RbNa2NiO2 [#139] | DFT (r2SCAN) | unit cell dimension a: 4.616 angstrom | c-axis length: 9.444 angstrom | ρ: 3.666 g/cm^3 | mean nearest-neighbour (NN) spacing: 2.168 angstrom | shortest interatomic distance d_min: 1.756 angstrom
TaMoS3Te [P2/m], sheet, 3 layers | r²SCAN+SOC (remark: doubtful) | work function φ: 5.0 eV